Simulation summary

Within r2SCAN+rVV10, the band of the O-H stretch of hydrogen-bonded OH bonded to Ru and Si (one mode per cell) at the reacting site before the step O-H* + O-Ru(EtCp)* → (O)2Ru* + EtCpH (earlier: Ru(EtCp)(dmpd) binds at O-H and loses dmpd as Hdmpd; dmpd = 2,4-dimethylpentadienyl) on amorphous SiO2 with 4.1 OH per nm² (1.5 nm² cell) (remark: such values missed their lab check in r2SCAN+rVV10; one small patch, and a learned potential made the glass; rough for a hydrogen-bonded group) is found to have an anharmonic wavenumber (Morse estimate) of 3151 cm-1.
The band of the symmetric N-H stretch of hydrogen-bonded NH2 bonded to Si (mixed with the antisymmetric N-H stretch of weakly hydrogen-bonded NH2 bonded to Si; one mode per cell) at the reacting site before the step N-H* + HfCl4 → N-HfCl3* + HCl on amorphous Si3N4 with 4.3 NH2 and 4.3 NH per nm² (1.2 nm² cell) was studied in r2SCAN+rVV10 (remark: such values missed their lab check in r2SCAN+rVV10; one small patch, and a learned potential made the glass; rough for a hydrogen-bonded group), where its anharmonic wavenumber (Morse estimate) equals 3357 cm-1.